When a neutral Cd vacancy (site 4 of 7) in Cd7HgS6Te2 in P3m1 (48-atom cell) is calculated with DFT-r2SCAN, the average outward displacement of the defect's nearest neighbors is -0.324 angstrom and the largest atomic shift in the host crystal is 0.372 angstrom.

We ran DFT-r2SCAN on a neutral La-on-K antisite in KLaFe2O6 in P4/mmm (40-atom cell) and found that its average outward displacement of the defect's nearest neighbors is -0.089 angstrom and its largest atomic shift in the host crystal is 0.120 angstrom.

We ran DFT-r2SCAN on v_Sb^{×} (site 4 of 4) in monoclinic Al6NAsSb4 in C2, #5 (simulation box of 36 atoms) and found that its average outward displacement of the defect's nearest neighbors is 0.215 angstrom and its largest atomic shift in the host crystal is 0.948 angstrom.

When a neutral Ga vacancy in GaAl7N8 in Amm2 (64-atom cell) is calculated with DFT-r2SCAN, the average outward displacement of the defect's nearest neighbors is 0.058 angstrom and the largest atomic shift in the host crystal is 0.301 angstrom.

When v_Ba^{×} in tetragonal BaFe2C2 in I4/mmm, #139 (simulation box of 25 atoms) is calculated with DFT-PBEsol, the average outward displacement of the defect's nearest neighbors is -0.034 angstrom and the largest atomic shift in the host crystal is 0.313 angstrom.

We ran DFT-r2SCAN on a neutral V vacancy (next to 1 Ti and 13 V) in TiV7 in R-3m (32-atom cell) and found that its average outward displacement of the defect's nearest neighbors is -0.053 angstrom and its largest atomic shift in the host crystal is 0.457 angstrom.

When a neutral Ga-on-Al antisite in In2GaAlAs4 in R3m (32-atom cell) is calculated with DFT-r2SCAN, the average outward displacement of the defect's nearest neighbors is 0.006 angstrom and the largest atomic shift in the host crystal is 0.008 angstrom.

We ran DFT-r2SCAN on v_Sr^{×} in rhombohedral SrNbO3 in R-3c, #167 (simulation box of 40 atoms) and found that its average outward displacement of the defect's nearest neighbors is 0.075 angstrom and its largest atomic shift in the host crystal is 0.172 angstrom.

When v_Al^{×} (site 3 of 4) in trigonal ScInAl2N4 in P3m1, #156 (simulation box of 48 atoms) is calculated with DFT-r2SCAN, the average outward displacement of the defect's nearest neighbors is 0.350 angstrom and the largest atomic shift in the host crystal is 0.409 angstrom.

When v_Bi^{×} in tetragonal Y5Bi4Te in I4/m, #87 (simulation box of 30 atoms) is calculated with DFT-r2SCAN, the average outward displacement of the defect's nearest neighbors is 0.015 angstrom and the largest atomic shift in the host crystal is 0.039 angstrom.

When C_Si^{×} (next to 1 C) in orthorhombic GeSi4C in Imm2, #44 (simulation box of 30 atoms) is calculated with DFT-r2SCAN, the average outward displacement of the defect's nearest neighbors is -0.311 angstrom and the largest atomic shift in the host crystal is 0.312 angstrom.

When v_Sc^{×} (next to 10 Cu and 8 Ni) in orthorhombic Sc2Ni5Cu5 in Pmmm, #47 (simulation box of 24 atoms) is calculated with DFT-r2SCAN, the average outward displacement of the defect's nearest neighbors is -0.007 angstrom and the largest atomic shift in the host crystal is 0.126 angstrom.

We ran DFT-r2SCAN on a neutral Na vacancy (site 1 of 2) in C14 Laves phase Na2Ba in P63/mmc (36-atom cell) and found that its average outward displacement of the defect's nearest neighbors is -0.075 angstrom and its largest atomic shift in the host crystal is 0.075 angstrom.

We ran DFT-r2SCAN on v_Ca^{×} (site 2 of 3) in monoclinic Ca6Ge2O in P21/c, #14 (simulation box of 36 atoms) and found that its average outward displacement of the defect's nearest neighbors is 0.100 angstrom and its largest atomic shift in the host crystal is 0.974 angstrom.

When neutral antisite vanadium on the cobalt sublattice in hexagonal VCoSi in P-62m, #189 (simulation box of 27 atoms) is calculated with DFT-PBEsol, the average outward displacement of the defect's nearest neighbors is 0.010 angstrom and the largest atomic shift in the host crystal is 0.267 angstrom.

We ran DFT-r2SCAN on v_Ag^{×} in cubic NbCo4Ag in F-43m, #216 (simulation box of 24 atoms) and found that its average outward displacement of the defect's nearest neighbors is -0.032 angstrom and its largest atomic shift in the host crystal is 0.052 angstrom.

We ran DFT-r2SCAN on v_N^{×} (next to 6 Nb) in hexagonal ZrNb3N4 in P-6m2, #187 (simulation box of 32 atoms) and found that its average outward displacement of the defect's nearest neighbors is 0.000 angstrom and its largest atomic shift in the host crystal is 0.050 angstrom.

When a neutral Al-on-Pd antisite (12-fold site) in PtPd2Al in Fmmm (32-atom cell) is calculated with DFT-r2SCAN, the average outward displacement of the defect's nearest neighbors is -0.011 angstrom and the largest atomic shift in the host crystal is 0.182 angstrom.

We ran r²SCAN+D3(BJ) on v_S^{×} (site 3 of 7) in monoclinic TiMo3S7Se in Pm, #6 (simulation box of 24 atoms) and found that its average outward displacement of the defect's nearest neighbors is 0.135 angstrom and its largest atomic shift in the host crystal is 0.430 angstrom.

When v_U^{×} in tetragonal UBiTe in P4/nmm, #129 (simulation box of 24 atoms) is calculated with DFT-PBEsol, the average outward displacement of the defect's nearest neighbors is -0.011 angstrom and the largest atomic shift in the host crystal is 0.041 angstrom.

We ran DFT-r2SCAN on Va_V^{×} (site 2 of 3) in orthorhombic V3Rh5 in Amm2, #38 (simulation box of 32 atoms) and found that its average outward displacement of the defect's nearest neighbors is -0.032 angstrom and its largest atomic shift in the host crystal is 0.103 angstrom.

When a neutral N vacancy (next to 6 Ta) in Ta2MoN3 in P-6m2 (24-atom cell) is calculated with DFT-r2SCAN, the average outward displacement of the defect's nearest neighbors is 0.001 angstrom and the largest atomic shift in the host crystal is 0.025 angstrom.

We ran DFT-r2SCAN on v_Ga^{×} in tetragonal Ti2Rh2Ni2GaAl in P-4m2, #115 (simulation box of 32 atoms) and found that its average outward displacement of the defect's nearest neighbors is -0.019 angstrom and its largest atomic shift in the host crystal is 0.050 angstrom.

When v_Yb^{×} in C15 YbRh2 (simulation box of 24 atoms) is calculated with DFT-PBEsol, the average outward displacement of the defect's nearest neighbors is -0.037 angstrom and the largest atomic shift in the host crystal is 0.305 angstrom.

We ran DFT-r2SCAN on a neutral Sc-on-Y antisite (site 1 of 3) in Y5Sc3Sb8 in R-3m (32-atom cell) and found that its average outward displacement of the defect's nearest neighbors is -0.078 angstrom and its largest atomic shift in the host crystal is 0.079 angstrom.

We ran DFT-r2SCAN on Zn_Sc^{×} in monoclinic CaSc2Zn9 in C2/m, #12 (simulation box of 36 atoms) and found that its average outward displacement of the defect's nearest neighbors is -0.002 angstrom and its largest atomic shift in the host crystal is 0.125 angstrom.

We ran DFT-r2SCAN on Cu_Ni^{×} in trigonal NiCu2 in P-3m1, #164 (simulation box of 27 atoms) and found that its average outward displacement of the defect's nearest neighbors is 0.012 angstrom and its largest atomic shift in the host crystal is 0.019 angstrom.

We ran DFT-r2SCAN on a neutral Sn-on-Cu antisite in CuInSn2 in P4/mmm (32-atom cell) and found that its average outward displacement of the defect's nearest neighbors is 0.149 angstrom and its largest atomic shift in the host crystal is 0.232 angstrom.

We ran DFT-r2SCAN on v_Sr^{×} (site 1 of 2) in trigonal Sr3ScTi2O9 in P-3m1, #164 (simulation box of 30 atoms) and found that its average outward displacement of the defect's nearest neighbors is 0.044 angstrom and its largest atomic shift in the host crystal is 0.109 angstrom.

We ran DFT-r2SCAN on Pt_Au^{×} in tetragonal BaMg2PtAu in I4mm, #107 (simulation box of 25 atoms) and found that its average outward displacement of the defect's nearest neighbors is -0.068 angstrom and its largest atomic shift in the host crystal is 0.071 angstrom.

When v_Pt^{×} (next to 3 Se and 3 Te) in triclinic ordered PtSe1.5Te0.5 in P1, #1 (simulation box of 36 atoms) is calculated with r²SCAN+D3(BJ), the average outward displacement of the defect's nearest neighbors is -0.090 angstrom and the largest atomic shift in the host crystal is 0.600 angstrom.

We ran DFT-PBEsol on v_La^{×} (next to 6 Al, 2 Au and 3 La) in monoclinic La3AuAl3 in C2/m, #12 (simulation box of 42 atoms) and found that its average outward displacement of the defect's nearest neighbors is -0.095 angstrom and its largest atomic shift in the host crystal is 0.351 angstrom.